Computed values

Compound	Space group	Case	Theory	Band gap of the bands used, in HSE06 with spin-orbit coupling [eV]
PbCuAsO₄	P2/c	temperature: 600, bands: hse06, carriers: electrons, doping: 19	r2SCAN's bands fitted to HSE06's (with spin-orbit coupling)	2.88
TlIn₅S₇	P2₁/m	-	r2SCAN's bands fitted to HSE06's (with spin-orbit coupling)	1.22
ScRhTe	F4̄3m	-	r2SCAN's bands fitted to HSE06's (with spin-orbit coupling)	0.91
Cu₂GaAlS₄	I4̄	-	r2SCAN's bands fitted to HSE06's (with spin-orbit coupling)	2.65